Computed values

Within r²SCAN, SrLaMgRuO6 (Pc, #7) is found to have a magnetic moment of 0.00 Bohr magnetons per atom.
GdRhTe (F-43m, #216) was studied in r2SCAN+rVV10, where its magnetic moment equals 2.33 Bohr magnetons per atom.
Within r²SCAN, Mg3Nb2O8 (R-3m, #166) is found to have a magnetic moment of 0.00 Bohr magnetons per atom.
SrSnTeO6 (P312, #149) was studied in r²SCAN, where its magnetic moment equals 0.00 Bohr magnetons per atom.
Ba2NF (R-3m, #166) was studied in r2SCAN+rVV10, where its magnetic moment equals 0.00 Bohr magnetons per atom.
KBa2Al2F11 (I4/mmm, #139) was studied in r²SCAN, where its magnetic moment equals 0.00 Bohr magnetons per atom.
Within r²SCAN, ordered Hf0.5Zr0.5O2 (P-1, #2) is found to have a magnetic moment of 0.00 Bohr magnetons per atom.
Within r2SCAN+rVV10, monoclinic GaTe (C2/m) is found to have a magnetic moment of 0.00 Bohr magnetons per atom.
Within r²SCAN, Ti5TaC5 (C2/m, #12) is found to have a magnetic moment of 0.00 Bohr magnetons per atom.
Within r²SCAN, MoBe12 (I4/mmm, #139) is found to have a magnetic moment of 0.00 Bohr magnetons per atom.
Rb2Cu2ZrTe4 (C222, #21) was studied in r2SCAN+rVV10, where its magnetic moment equals 0.00 Bohr magnetons per atom.
Within r2SCAN+rVV10, CaAl2O4-II is found to have a magnetic moment of 0.00 Bohr magnetons per atom.
Within r²SCAN, Hf24ZrSi7O64 (P-42m, #111) is found to have a magnetic moment of 0.00 Bohr magnetons per atom.
TbCu16Au4In3 (P-43m, #215) was studied in r²SCAN (remark: 4f moments left out), where its magnetic moment equals 0.00 Bohr magnetons per atom.
Within r2SCAN+U, K2NiF4-type Sr2MnO4 is found to have a magnetic moment of 0.00 Bohr magnetons per atom.
Within r²SCAN, FeGe (Pnma, #62) is found to have a magnetic moment of 1.01 Bohr magnetons per atom. Experimentally, FeGe (B20, P213) has a saturation moment per atom of 0.5 μB (bulk, field-saturated helimagnet).